Computed values

α-cristobalite SiO₂(101) with 4.9 Q3 silanols (single Si-OH) per nm², reaction O-H* + SiMe3Cl → O-SiMe3* + HCl (first ligand exchange), in-plane supercell area 1.63 nm²; ωB97M-V//r2SCAN+rVV10 with a CCSD(T) cluster correction (remark: r2SCAN+rVV10 missed its lab check on barriers); surface reaction barrier from the adsorbed reactant, E_act: 1.12 eV; TS energy vs. separated reactants: 0.56 eV; reverse activation energy from the adsorbed products: 1.13 eV; effective energy barrier including the desorption step (largest climb from any state to any later state): 1.12 eV
SiHCl₃* → SiHCl₂* + Cl* on Ni(111); optB88-vdW//rev-vdW-DF2 (remark: not checked against measurements); reaction energy E_rxn, non-interacting separate adsorbates: -1.29 eV
amorphous indium gallium zinc oxide with an atomic ratio of In:Ga:Zn = 4:2:3, O atom (bonded to 2 Ga and 1 Zn; 2.91 Å from the defect) at interstitial H (charge -1; as a hydroxyl; nearest metals Zn at 2.5 Å, Zn at 2.5 Å, In at 2.6 Å, In at 2.9 Å and In at 3.0 Å); HSE06 on r2SCAN geometries (remark: such values missed their lab check; a learned potential made the glass; it may ionize in a larger cell; metals trap two of the electrons, and in HSE06 such forms are almost never as stable as charge +1); nuclear quadrupole coupling constant C_Q of ¹⁷O: 5.81 MHz
Y₂Si₂O₇ glass, reaction Si-O + H2O → Si-OH + H-O of one molecule with one Si-O bond, site-averaged over 2 representative bonds; r2SCAN+rVV10 (remark: barely checked against measurements; a learned potential made the glass; probably about 0.2 eV too low, to judge by coupled cluster on molecules; the search is unsure in glasses with a metal; many such bonds gave no path; the molecule may have easier ways to react; includes the molecule's move from another atom, where it may react more easily; at some sites a higher saddle may lie on the way); E_TS − E(lowest state of the molecule beside the bond): 1.07 eV
ZrO₂ with the monoclinic P21/c structure and dual cation substitution by Y (6.25%) and Nb (6.25%), epitaxially strained to the (001) plane of the polar phase at -2% biaxial strain, in its own lowest-energy orientation, single Zr₂₈Y₂Nb₂O₆₄ SQS; HSE06 on r2SCAN+rVV10 geometries (remark: not checked against measurements); calculated bandgap (counting any defect levels): 4.74 eV
the aqueous cleavage of the Si-N bond of SiF-NH at a corner of the cage Si4(NH)6, whose other corners bear H (a cluster model of silicon nitride) by HF, 3 further explicit waters, etchant at 1 mol/L, associative path; LC-ωPBE-D3(BJ)/SMD//B3LYP-D4 (remark: this method missed its lab check; the change with temperature is unreliable; ωB97M-V's Si-N barriers are far below those from measured etch rates); decadic logarithm of the Eyring–Polanyi rate per bond in s⁻¹ at 80 °C with etchant at 1 mol dm⁻³: 6.9
N2O adsorbed on a free sheet of graphene, coverage 0.77 per nm², intact; r2SCAN+rVV10; E_def(surface): 0.00 eV; deformation energy of the adsorbate: 0.00 eV; ΔE_int of the deformed adsorbate and slab: -0.19 eV; change in nonlocal dispersion energy on adsorption: -0.11 eV; adsorption ΔZPE: 0.01 eV; top harmonic vibrational wavenumber of the adsorbate: 2337 cm-1
uncovered (111) face of copper, O atom (bonded to C and Si, and to Cu of the surface; one of 2 alike) of intact adsorbed Si(nPr)(OMe)3, coverage = 0.67/nm2; RPBE ΔSCF on r2SCAN+rVV10 geometries (remark: not checked against measurements); core-level O 1s binding-energy shift (relative to O bonded to C and Si in gaseous Si(nPr)(OMe)3, after adding the adsorbate-free surface's work function): -0.30 eV